compound & case & theory & remark & isotropic part of the ⁷⁵As hyperfine interaction [MHz] & ⁷⁵As dipolar hyperfine coupling A_dip (A∥ = A_iso + 2A_dip) [MHz] \\
\hline
cubic gallium arsenide & substitutional Se on the As site paired with substitutional O on the As site (Se_As–O_As), charge +1, spin 1/2, about Cs symmetry, nucleus: As with 4 Ga at 2.44 to 2.46 Å, 2.46 Å from the atom with the most spin, mean of 2 alike & DFT-HSE06 & this charge is never the stable one; the isotropic part lacks core polarization; in a test radical the isotropic part was over 25% off the all-electron value & 113 & 27.9 \\